First-principles data

crystal; space group; system; functional; remark; highest optical phonon frequency at Γ [cm-1]
Zr2N2S; P63/mmc, #194; +2.25% shear strain between [1-100] and [11-20]; DFT (r2SCAN); without LO-TO splitting; 647
MnCoSn2; P6/mmm, #191; -; MACE-MPA-0 (machine-learned potential); without LO-TO splitting; 249
MgZn3O4; P3m1, #156; -; DFT (PBEsol); without LO-TO splitting; 586
delta′-niobium nitride; -; -3% biaxial strain in the (10-10) plane, other dimensions held; DFT (PBEsol); without LO-TO splitting; 735
Sb2Hf2O7; Fd-3m, #227; -; DFT (PBEsol); without LO-TO splitting; 765
bismuth antimonide; R3m, #160; -; vdW-DF-C09; without LO-TO splitting; 121
WMoSe4; -; sheet, +3% biaxial strain in its plane; Stillinger-Weber (force field); without LO-TO splitting; 392
hcp yttrium; P63/mmc, #194; -; MEAM (force field); without LO-TO splitting; 139
WMoS3Se; P3m1, #156; -4.5% biaxial strain in the (0001) plane; PBE+D3(BJ); without LO-TO splitting; 479
Pt3Cd3In2; Pmm2, #25; -; MACE-MPA-0 (machine-learned potential); without LO-TO splitting; 174
PdNi3Si4; Pm, #6; -; PET-OMat-S (machine-learned potential); without LO-TO splitting; 404
SnWO5; Pmc21, #26; +2% uniaxial strain along [001], other dimensions held; DFT (r2SCAN); without LO-TO splitting; 1035